Compound & Symmetry & Case & Theory & Remark & Result \\
\hline
NaBa$_2$Sr$_2$SiS$_4$ & I$\bar{4}$ & - & DFT-r2SCAN & - & ΔH$_f$ -1.9 eV/atom \\
Ta3Au4 & I4/mmm & - & DFT-r2SCAN & - & shear modulus 62 GPa; Young modulus 167 GPa \\
Pb$_{17}$BiTi$_6$O$_{36}$ & Cm & - & r2SCAN+rVV10 & - & net spin moment 0.0 μB/atom \\
BaSrHfSnO6 & F-43m & (210) surface & DFT-r2SCAN & may be polar & specific surface energy 1.6 J/m2 \\
KFeGe$_3$O$_8$ & P$\bar{1}$ & - & r2SCAN+U & - & ΔH$_f$ -1.9 eV/atom \\
potassium jarosite (KFe$_3$(SO$_4$)$_2$(OH)$_6$) & - & - & r2SCAN+U & - & cell volume per atom 10 Å^3/atom \\
FeCo$_2$Zn & Fm$\bar{3}$m & (110)-oriented surface & DFT-r2SCAN & - & specific surface energy 2.1 J/m2 \\
(1 0 5) TmRh2Ge2 surface & I4/mmm & - & DFT-r2SCAN & - & E$_{vac}$ − E$_F$ 4.1 eV \\
Sc2Ni & Fd-3m & - & DFT-r2SCAN & - & density 4.50 g cm⁻³; formation energy with respect to competing phases 16 meV/atom; cohesive energy E$_c$ 4.56 eV/atom; electronic density of states at the Fermi level N(E$_F$) 0.83 per eV per atom \\
zinc-blende Ge$_{0.5}$Si$_{0.5}$ & - & - & DFT-r2SCAN & - & cell volume per atom 21 Å^3/atom \\
UAl26B54 & P6/mmm & - & DFT-r2SCAN & the magnetic order is undecided & maximum local moment m$_{max}$ 1.35 Bohr magnetons; net magnetization 0.03 T; magnitude of the spin polarization at the Fermi level 21 % \\
NbPd$_3$ & P6$_3$/mmc & - & DFT-PBEsol & - & shear modulus 93 GPa; Young modulus 245 GPa \\